[phonons at Γ and the response to a field (r²SCAN+rVV10)] Sb₂TeSe₂ (space group No. 160), temperature: 600, bands: hse06, carriers: electrons, doping: 19: DC dielectric constant specified in the AMSET settings = 131.7, ħω_po = 20 meV
[phonons at Γ and the response to a field (r²SCAN)] pyrite-type germanium dioxide, temperature: 300, bands: hse06, carriers: electrons, doping: 19: DC dielectric constant specified in the AMSET settings = 17.8, ħω_po = 78 meV
[phonons at Γ and the response to a field (r²SCAN+rVV10)] α-As2Te3 (space group C2/m), temperature: 300, bands: hse06, carriers: holes, doping: 19: DC dielectric constant specified in the AMSET settings = 90.3, ħω_po = 16 meV
[phonons at Γ and the response to a field (r²SCAN)] Sc₅Pt₂Au₃Sn₃Sb₂ (space group No. 44), temperature: 300, bands: hse06, carriers: holes, doping: 19: DC dielectric constant specified in the AMSET settings = 19.8, ħω_po = 23 meV
[phonons at Γ and the response to a field (r²SCAN)] HgCd₃Sb₃As₂P₃ (space group No. 4): DC dielectric constant specified in the AMSET settings = 13.7, ħω_po = 15 meV
[phonons at Γ and the response to a field (r²SCAN+rVV10)] Au₃NbTe₄ (space group No. 42): DC dielectric constant specified in the AMSET settings = 13.9, ħω_po = 12 meV
[phonons at Γ and the response to a field (r²SCAN)] Si2Te3 (space group C2), temperature: 600, bands: hse06, carriers: electrons, doping: 19: DC dielectric constant specified in the AMSET settings = 8.4, ħω_po = 27 meV
[phonons at Γ and the response to a field (r²SCAN+rVV10)] MgAs₄ (space group No. 92), temperature: 900, bands: hse06, carriers: electrons, doping: 19: DC dielectric constant specified in the AMSET settings = 14.4, ħω_po = 24 meV
[phonons at Γ and the response to a field (r²SCAN)] Se2S (space group C2), temperature: 600, bands: hse06, carriers: holes, doping: 19: DC dielectric constant specified in the AMSET settings = 6.9, ħω_po = 19 meV
[phonons at Γ and the response to a field (r²SCAN+rVV10)] GeAsTe₃ (space group No. 148), temperature: 600, bands: hse06, carriers: holes, doping: 19: DC dielectric constant specified in the AMSET settings = 50.6, ħω_po = 16 meV
[phonons at Γ and the response to a field (r²SCAN)] CsSnSb (space group No. 156), temperature: 600, bands: hse06, carriers: holes, doping: 19: DC dielectric constant specified in the AMSET settings = 13.6, ħω_po = 10 meV
[phonons at Γ and the response to a field (r²SCAN+rVV10)] NaSrHgBi (space group No. 216), temperature: 300, bands: hse06, carriers: holes, doping: 19: DC dielectric constant specified in the AMSET settings = 34.0, ħω_po = 12 meV
[phonons at Γ and the response to a field (r²SCAN)] ilmenite-type zinc metagermanate (space group No. 148), temperature: 300, bands: hse06, carriers: electrons, doping: 19: DC dielectric constant specified in the AMSET settings = 14.1, ħω_po = 67 meV
[phonons at Γ and the response to a field (r²SCAN)] tetraindium triselenide (space group No. 58), temperature: 600, bands: hse06, carriers: electrons, doping: 19: DC dielectric constant specified in the AMSET settings = 25.8, ħω_po = 15 meV
[phonons at Γ and the response to a field (r²SCAN)] Cd₂Sn₃O₈ (space group No. 12), temperature: 900, bands: hse06, carriers: electrons, doping: 19: DC dielectric constant specified in the AMSET settings = 10.1, ħω_po = 56 meV
[phonons at Γ and the response to a field (r²SCAN)] Cu₃Au₃Nb₂Te₈ (space group No. 160), temperature: 600, bands: hse06, carriers: holes, doping: 19: DC dielectric constant specified in the AMSET settings = 10.0, ħω_po = 13 meV
[phonons at Γ and the response to a field (r²SCAN+rVV10)] rocksalt strontium polonide, temperature: 300, bands: hse06, carriers: electrons, doping: 19: DC dielectric constant specified in the AMSET settings = 11.0, ħω_po = 18 meV
[phonons at Γ and the response to a field (r²SCAN+rVV10)] HgSe₃ (space group No. 5), temperature: 600, bands: hse06, carriers: electrons, doping: 19: DC dielectric constant specified in the AMSET settings = 15.3, ħω_po = 11 meV
[phonons at Γ and the response to a field (r²SCAN)] LiMoO₂ (space group No. 2), temperature: 900, bands: hse06, carriers: electrons, doping: 19: DC dielectric constant specified in the AMSET settings = 19.9, ħω_po = 62 meV
[phonons at Γ and the response to a field (r²SCAN+rVV10)] NaGe₃P₃ (space group No. 26), temperature: 300, bands: hse06, carriers: holes, doping: 19: DC dielectric constant specified in the AMSET settings = 10.9, ħω_po = 25 meV
[phonons at Γ and the response to a field (r²SCAN+rVV10)] Nb2Co2InBi (space group I-42d), temperature: 900, bands: hse06, carriers: electrons, doping: 19: DC dielectric constant specified in the AMSET settings = 35.7, ħω_po = 37 meV
[phonons at Γ and the response to a field (r²SCAN)] InSbTe (space group No. 62), temperature: 600, bands: hse06, carriers: electrons, doping: 19: DC dielectric constant specified in the AMSET settings = 14.8, ħω_po = 18 meV
[phonons at Γ and the response to a field (r²SCAN)] ordered Mg₂.₅Zn₀.₅Sb₂ (space group No. 6): DC dielectric constant specified in the AMSET settings = 32.1, ħω_po = 22 meV
[phonons at Γ and the response to a field (r²SCAN+rVV10)] NaBiTe₂ (space group No. 227), temperature: 600, bands: hse06, carriers: holes, doping: 19: DC dielectric constant specified in the AMSET settings = 45.5, ħω_po = 16 meV
[phonons at Γ and the response to a field (r²SCAN)] K4CdGa12Sb6P4 (space group I-43m), temperature: 900, bands: hse06, carriers: electrons, doping: 19: DC dielectric constant specified in the AMSET settings = 18.3, ħω_po = 17 meV
[phonons at Γ and the response to a field (r²SCAN+rVV10)] ordered Mg₀.₅Cd₀.₅Sb₂ (space group No. 5): DC dielectric constant specified in the AMSET settings = 21.1, ħω_po = 12 meV
[phonons at Γ and the response to a field (r²SCAN)] MgCd₂ZnO₄ (space group No. 74): DC dielectric constant specified in the AMSET settings = 18.0, ħω_po = 63 meV
[phonons at Γ and the response to a field (r²SCAN+rVV10)] PbSn₂TeSe₂ (space group No. 62), temperature: 600, bands: hse06, carriers: electrons, doping: 19: DC dielectric constant specified in the AMSET settings = 49.8, ħω_po = 17 meV
[phonons at Γ and the response to a field (r²SCAN)] BaSrHgSn (space group No. 129), temperature: 300, bands: hse06, carriers: holes, doping: 19: DC dielectric constant specified in the AMSET settings = 61.9, ħω_po = 11 meV
[phonons at Γ and the response to a field (r²SCAN)] Li2Cu7NbV2Te12 (space group Cmm2), temperature: 600, bands: hse06, carriers: holes, doping: 19: DC dielectric constant specified in the AMSET settings = 11.4, ħω_po = 10 meV
[phonons at Γ and the response to a field (r²SCAN)] Be2GeSiN4 (space group I-4), temperature: 300, bands: hse06, carriers: holes, doping: 19: DC dielectric constant specified in the AMSET settings = 8.7, ħω_po = 108 meV
[phonons at Γ and the response to a field (r²SCAN)] Ag2CdGeS4 (space group Pna21): DC dielectric constant specified in the AMSET settings = 9.2, ħω_po = 29 meV